Computed values

LAK on r2SCAN geometries run on low-density a-InGaZnO₄ (ρ = 5.53 g/cm³), Ga atom (bonded to 4 O; to 5 O without the defect; 2.48 Å from the defect) at an O vacancy (charge 0; the missing O was bonded to 2 In and 2 Ga; nearest metals Ga at 1.7 Å, In at 1.8 Å, In at 2.4 Å, Ga at 2.5 Å and In at 3.3 Å) (remark: such values missed their lab check; a learned potential made the glass) finished: quadrupole coupling C_Q of ⁷¹Ga = 14.0 MHz
LAK on r2SCAN geometries run on Ga₂O₃ in the amorphous phase, Ga atom (bonded to 5 O; 3.16 Å from the defect) at an O vacancy holding one H (charge -1; as H on metal; the missing O was bonded to 3 Ga; nearest metals Ga at 1.6 Å, Ga at 1.6 Å, Ga at 2.1 Å, Ga at 3.3 Å and Ga at 3.4 Å) (remark: such values missed their lab check; a learned potential made the glass; metals trap two of the electrons, and in HSE06 such forms are almost never as stable as charge +1) finished: quadrupole coupling C_Q of ⁷¹Ga = 20.2 MHz